We ran GGA-PBEsol on MnGaGe [P4/nmm] and found that its lattice constant a is 3.892 Å, its lattice constant c is 5.764 Å, its mass density is 7.506 g/cm^3, its average nearest-neighbor distance is 2.496 Å, its minimum first-shell distance around Mn is 2.509 Å and its maximum first-shell bond length around manganese is 2.752 Å. In experiments on MnGaGe (P4/nmm), a = 3.963, c = 5.895 Å (Cu2Sb type). We ran r²SCAN on NbZr2Si2 [No. 127] (-2.4% [110] uniaxial strain) and found that its lattice constant a is 6.816 Å, its lattice constant c is 3.778 Å, its mass density is 6.275 g/cm^3, its average nearest-neighbor distance is 2.574 Å, its minimum first-shell distance around Zr is 2.678 Å and its maximum first-shell bond length around zirconium is 2.820 Å. We ran GGA-PBEsol on Pd2Cr [No. 11] (+1.2% isotropic strain within the (001) plane) and found that its lattice constant a is 3.805 Å, its length of lattice vector b is 3.954 Å, its lattice constant c is 5.964 Å, its mass density is 10.34 g/cm^3, its average nearest-neighbor distance is 2.641 Å and its minimum first-shell distance around Pd is 2.637 Å. When Pd5Mo [No. 65] is calculated with r²SCAN, the lattice constant a is 3.922 Å, the length of lattice vector b is 11.65 Å, the lattice constant c is 3.911 Å, the mass density is 11.67 g/cm^3 and the average nearest-neighbor distance is 2.707 Å.